low-density a-InGaZnO$_4$ model with ρ = 4.75 g·cm⁻³, O atom (bonded to 1 In and 2 Zn; 3.83 Å from the defect) at an O vacancy holding one H (charge +1; as H on metal; the missing O was bonded to 1 In, 1 Ga and 2 Zn; nearest metals Zn at 1.7 Å, Zn at 1.9 Å, Ga at 2.2 Å, In at 2.5 Å and Zn at 3.1 Å) | r2SCAN meta-GGA (remark: not checked against measurements; a learned potential made the glass; without the cell's charged background, about 0.2 eV higher per unit of positive charge; with the core hole its sign may differ) | initial-state oxygen 1s core-electron binding energy minus its mean value in the film without defects: -0.71 eV | initial-state O 1s core-level shift (CLS) from the same atom's binding energy in the pristine structure: 0.04 eV